DFT results

PET-OMat-S (machine-learned potential) run on intermetallic Cu₂Sn₃ (0001) [No. 194], 12.6 Å film finished: surface energy = 0.60 J/m2
r²SCAN run on intermetallic LuPtAl [No. 62] finished: lattice constant a = 6.729 Å, lattice constant b = 4.353 Å, lattice constant c = 7.662 Å
r²SCAN run on A15 Nb₃Pt [No. 223], Ca dopant on a Pt site, 1 in 8 finished: substitution energy = 5.04 eV
PBEsol run on AgIn₂Po₃At [No. 1], Zn dopant on an In site (next to 4 Po), 1 in 8 finished: lattice constant a = 4.491 Å, lattice constant b = 7.783 Å, lattice constant c = 7.921 Å, mean distance from the doped site to its 4 nearest neighbours = 2.718 Å, change in volume per atom = -2.019 %
r²SCAN run on ScBiS₂ (scandium bismuth sulfide) [No. 1], neutral vacant S site (site 2 of 4), 32-atom cell, from the pure elements (remark: doubtful: a reported test of magnetic order or of stability may not show what is said of it) finished: formation energy = 2.41 eV
r²SCAN run on intermetallic Mg₃TiRh₄ (101̄0) [No. 166], 5.0 Å film finished: work function = 3.86 eV
HSE06 run on Sr₃BiO₆ (strontium bismuth oxide) [No. 148], Ba dopant on a Sr site (site 2 of 2), 8.33% Ba finished: density of states within about 0.4 eV of the Fermi level = 0.801 states/eV per atom
PBEsol run on ordered Cd₀.₅Zn₀.₅Te [No. 1], Al dopant on a Zn site (site 1 of 3), 1 in 6 (remark: doubtful) finished: substitution energy = 0.94 eV